Simulation summary

crystal, symmetry, case, functional, result, experimental value
CdSe, Pmmn, "(100) facet, slab thickness = 6.5 Å", HISS, electron affinity (EA) 3.9 eV, "CdSe (hexagonal, P63mc): electron affinity 4.95 eV"
RbCuC₂, P4₂/mmc, "Ba atom occupying a Rb lattice site (Ba_Rb), site fraction 1/8", DFT (r2SCAN), substitution energy E_sub -0.8 eV, -